At the vdW-DF2 level, the (100) facet of MgAuZn₂ [I4/mmm, No. 139] (8.1 Å slab) (remark: doubtful: it includes the strain energy of another functional's geometry) shows an E_surf of 0.9 J m⁻².